Computed values

At the r2SCAN+rVV10 level, KTlTaBr₆ [No. 163] shows a magnetisation of 0.037 T.
At the DFT-r2SCAN level, AcAs₂O₆Cl [No. 15] shows an electrons per atom (filled shells, As 4p) of 1.2, a band centre from the valence band top (filled shells, As 4p) of -4.82 eV, an electrons per atom (filled shells, O 2p) of 4.9, a band centre from the valence band top (filled shells, O 2p) of -2.29 eV, an electrons per atom (filled shells, Cl 3p) of 5.3 and a band centre from the valence band top (filled shells, Cl 3p) of -0.87 eV.
According to r2SCAN+rVV10 shifted to the HSE06 gap, InIBr2 [P-1] has a refractive index at long wavelengths of 2.09, an electronic permittivity of 4.36, a refractive index at 589 nm of 2.18, a birefringence at long wavelengths of 0.083, a birefringence at 589 nm of 0.105 and a Abbe number of 15.
At the DFT-r2SCAN level, Sc2Zn3Al [P63/mmc] shows a mean Bader charge (Sc) of 1.42 e, a mean Bader charge (Zn) of -1.01 e and a mean Bader charge (Al) of 0.20 e.
According to DFT-r2SCAN, Cs₂K₂HgBi₂ [No. 166] has a r2SCAN gap without the coupling of 0.82 eV.
According to r2SCAN + spin-orbit coupling, MgIn₆Cl₈ [No. 148] has a valence spin splitting of 0.00 meV, a valence spin splitting coefficient α of 0.00 eV Å, a conduction spin splitting of 0.00 meV and a conduction spin splitting coefficient α of 0.00 eV Å.
According to r2SCAN shifted to the HSE06 gap, Sr₆ZnNb₂O₁₂ [No. 12] has a refractive index at 589 nm (at 5° from a) of 2.02, a refractive index at 589 nm (along b) of 2.02 and a refractive index at 589 nm (nearly perpendicular to the ab plane) of 2.03.
At the DFT-HSE06 level, Rb₃Sm₂HoTe₆ [No. 12] (remark: 4f levels left out) shows a theoretical least direct gap of 2.54 eV.
At the DFT-r2SCAN level, Ba₃Zn₂Ga₂ [No. 12] shows an elastic constant (C44) of 5.6 GPa, an elastic constant (C55) of 8.1 GPa, an elastic constant (C66) of 9.2 GPa, an elastic constant (C15) of 8.2 GPa, an elastic constant (C25) of 0.9 GPa and an elastic constant (C35) of 5.1 GPa.
At the r2SCAN+rVV10 level, PdC₁₀N₂H₁₀Cl₄ [No. 12] shows a mean Bader basin volume (N) of 12.7 Å³, a mean Bader basin volume (H) of 4.7 Å³, a mean Bader basin volume (Pd) of 18.0 Å³, a mean Bader basin volume (C) of 9.6 Å³ and a mean Bader basin volume (Cl) of 29.2 Å³.
At the DFT-r2SCAN level, Ta6Nb5Pt [Immm] shows a mean Bader charge (Ta) of 0.21 e, a mean Bader charge (Nb) of 0.13 e and a mean Bader charge (Pt) of -1.92 e.
According to DFT-r2SCAN, BaNiTiS3 [Cmcm] has a bulk modulus of 76 GPa.
According to DFT-r2SCAN, HfSn2 [P6222] has a resistivity times mean free path along worst axis of 19.8 ×10⁻¹⁶ Ω m².
At the DFT-r2SCAN level, Sc₂RuIn₂ [No. 139] shows a states at the Fermi level per eV per atom of its element (Sc 3d) of 0.44, a states at the Fermi level per eV per atom of its element (Ru 4d) of 0.13, a states at the Fermi level per eV per atom of its element (In 5s) of 0.083 and a states at the Fermi level per eV per atom of its element (In 5p) of 0.38.
At the DFT-r2SCAN level, AgCo₄Se₈ [No. 216] shows a mean Bader basin volume (Ag) of 21.3 Å³, a mean Bader basin volume (Co) of 10.4 Å³ and a mean Bader basin volume (Se) of 24.1 Å³.
According to DFT-r2SCAN, ScTaRh₂Sb₂ [No. 31] has a hole mass (along a) of 0.36 m_e and a hole mass (along c) of 0.66 m_e.